First-principles data

* Ba4Lu6O13 [Iba2]: r2SCAN meta-GGA valence-band separation E$_{v1}$ − E$_{v2}$ 0.06 eV
* C4H4BrN2NaO3 [C2/c]: r2SCAN+rVV10 valence-band separation E$_{v1}$ − E$_{v2}$ 0.00 eV